| Formula | Space group | System | Functional | Remark | Result |
|---|---|---|---|---|---|
| m-O2Zr | - | Ti–O complex (Ti(Zr)–O(i)), charge +1, spin 1/2, about C1 symmetry, nucleus: O with 3 Zr at 2.06 to 2.14 Å and 1 O at 2.27 Å, 2.27 Å from the atom with the most spin | PBEsol on HSE06 geometries | - | isotropic hyperfine parameter a for ¹⁷O -15.6 MHz; ¹⁷O anisotropic hfi parameter (A∥ − a)/2 -23.8 MHz; quadrupolar coupling constant χ of oxygen-17 -1.56 MHz; ∫(ρ↑ − ρ↓) dV over the atom's Voronoi cell 0.150 electrons |
| alpha-Al2O3 | - | Os at the Al position, charge +3, spin 1, about C1 symmetry, nucleus: O with 3 Al at 1.92 to 2.13 Å and 1 Os at 1.96 Å, 1.96 Å from the atom with the most spin | PBEsol on HSE06 geometries | - | isotropic hyperfine parameter a for ¹⁷O -1.71 MHz; ¹⁷O anisotropic hfi parameter (A∥ − a)/2 3.96 MHz; quadrupolar coupling constant χ of oxygen-17 -3.16 MHz; ∫(ρ↑ − ρ↓) dV over the atom's Voronoi cell 0.099 electrons |
| monoclinic HfO2 | No. 14 | Ca–Si complex (Ca(Hf)–Si(Hf)), charge -1, spin 1/2, about C1 symmetry, nucleus: O with 1 O at 2.10 Å and 3 Hf at 2.10 to 2.15 Å, 2.1 Å from the atom with the most spin | r2SCAN on HSE06 geometries | this charge is never the stable one; in a test radical the isotropic part was over 25% off the all-electron value | isotropic hyperfine parameter a for ¹⁷O -99.2 MHz; ¹⁷O anisotropic hfi parameter (A∥ − a)/2 -76.2 MHz |
| ordered Hf0.5Zr0.5O2 | No. 7 | N–Ti complex (N(O)–Ti(Hf)), polar orthorhombic phase, Hf and Zr in alternate (001) planes, charge 0, spin 1/2, on the O site with 2 Hf and 1 Zr at a mean 2.11 Å, about C1 symmetry, nucleus: O with 2 Zr at 2.03 to 2.15 Å and 1 Hf at 2.14 Å, 2.88 Å from the atom with the most spin | DD-PBE0 on HSE06 geometries | this charge is never the stable one | isotropic hyperfine parameter a for ¹⁷O -6.65 MHz; ¹⁷O anisotropic hfi parameter (A∥ − a)/2 -3.13 MHz; quadrupolar coupling constant χ of oxygen-17 1.84 MHz; ∫(ρ↑ − ρ↓) dV over the atom's Voronoi cell 0.017 electrons |
| rutile GeO2 | No. 136 | Ru at the Ge position, charge 0, spin 1, about D2h symmetry, nucleus: O with 3 Ge at 1.88 to 1.91 Å, 3.93 Å from the atom with the most spin, mean of 8 alike | HSE06 | - | isotropic hyperfine parameter a for ¹⁷O -0.89 MHz; ¹⁷O anisotropic hfi parameter (A∥ − a)/2 -0.39 MHz; quadrupolar coupling constant χ of oxygen-17 8.00 MHz; asymmetry parameter η 0.09; ∫(ρ↑ − ρ↓) dV over the atom's Voronoi cell 0.003 electrons; p contribution to the site's PAW-sphere spin magnetisation 0.002 electrons |